{"formula": "bare W(110)", "case": "reaction [C5H14NSi]* + AlMe3 → Me* + [C5H14NSi]AlMe2* (AlMe3 = trimethylaluminium) at a full inhibitor layer of (dimethylamino)trimethylsilane (bound by SiMe3(NMe2) → SiC5H14N* + ½ H2; 2.0 per nm²), 1.48 nm² cell, gas at 10 Pa", "xc": "transition-state theory on rev-vdW-DF2//r2SCAN+rVV10", "remark": "not checked against measurements; from a constrained structure, not a true saddle; other bonds change too; the product can fall back, so it assumes a further step that takes 1 s; with estimated vibrations", "common logarithm of the net per-site reaction rate in s⁻¹ at 150 °C, competition from other reactions ignored": 0.7, "common logarithm of the net per-site reaction rate in s⁻¹ at 250 °C, competition from other reactions ignored": -2.1, "common logarithm of the net per-site reaction rate in s⁻¹ at 350 °C, competition from other reactions ignored": -4.2}
{"formula": "(101) twin boundary of TiSi2 in its C54 structure", "case": "with a the shortest axis and c the longest", "xc": "DFT (r2SCAN)", "largest interstitial void radius, measured to the nearest nucleus [angstrom]": 1.76}
{"formula": "a-InGaZnO (In:Ga:Zn = 2:1:2)", "case": "Zn atom (bonded to 4 O; 3.57 Å from the defect) at an O vacancy (charge 0; the missing O was bonded to 2 In and 2 Zn; nearest metals Zn at 1.8 Å, In at 1.9 Å, Zn at 2.2 Å, In at 2.5 Å and In at 2.9 Å)", "xc": "LAK on r2SCAN geometries", "remark": "such values missed their lab check; a learned potential made the glass; it may ionize in a larger cell", "⁶⁷Zn quadrupole coupling constant (C_Q) [MHz]": 26.5}
{"formula": "nitrogen substituting for oxygen in amorphous indium gallium zinc oxide (In:Ga:Zn = 3:1:2)", "case": "at an O site originally bonded to In at 2.07 Å, In at 2.13 Å, In at 2.15 Å", "xc": "DFT (r2SCAN)", "remark": "a learned potential made the glass; not checked against measurements, and a related check on crystals missed; one site in one model; in a larger cell the conduction band may take its electrons", "reaction energy for filling the oxygen vacancy with ½N2 (charge state 0 → -1, Fermi level at the CBM, negative if favorable) [eV]": 1.46, "reaction energy for filling the oxygen vacancy with ½N2 (charge state +2 → -1, Fermi level at the CBM, negative if favorable) [eV]": 2.78}
{"formula": "a-InGaZnO (In:Ga:Zn = 2:1:1)", "case": "O atom (bonded to 3 In; 3.43 Å from the defect) at an O vacancy holding one H (charge +1; as H on metal; the missing O was bonded to 2 In, 1 Ga and 1 Zn; nearest metals In at 2.1 Å, Zn at 2.2 Å, In at 2.2 Å, Ga at 2.5 Å and Zn at 3.0 Å)", "xc": "DFT (r2SCAN)", "remark": "not checked against measurements; a learned potential made the glass; without the cell's charged background, about 0.2 eV higher per unit of positive charge; with the core hole its sign may differ", "initial-state O 1s binding energy relative to the average for oxygen in the defect-free film [eV]": -0.43, "initial-state ΔBE(O 1s) vs. the same atom without the defect [eV]": 0.01}
{"formula": "an interstitial O2 molecule in amorphous InGaZnO4 (cooled at 270 K/ps)", "case": "at a site beside a void where it rests at charge 0 as a triplet O2 molecule, with O bonded to no metal, and O bonded to In at 2.52 Å", "xc": "DFT (r2SCAN)", "remark": "a learned potential made the glass; not checked against measurements, and a related check on crystals missed; one site in one model", "(0/-) acceptor level below the conduction band [eV]": 0.44}
{"formula": "gas-phase dissociative electron attachment e⁻ + AsH2(NHtBu) → AsH2⁻ + NHtBu", "xc": "CCSD(T)//ωB97X-D3(BJ)", "remark": "not checked against measurements", "thermodynamic threshold energy at 0 K [eV]": 1.30}
{"formula": "α-germanium telluride", "case": "Ni replacing Ge (NiGe)", "xc": "DD-RSH-CAM", "nearest-neighbour Ni–Te distance, charge state 0 [angstrom]": 2.76, "off-centre displacement of the Ni atom at charge 0 [angstrom]": 0.04}